formula, case, functional, shortest Ta-Cu distance from the solute [Å], Bader charge of the Ta solute [e], Hirshfeld magnetic moment of the Ta solute [μB], Voronoi volume of the Ta solute [Å³]
Ta at the Σ11 (113)[1-10] symmetric tilt grain boundary of fcc Cu, "most stable solute configuration, Γ = 1/0.85 atoms/nm²", DFT-r2SCAN, 2.59, 1.20, 0.00, 13.0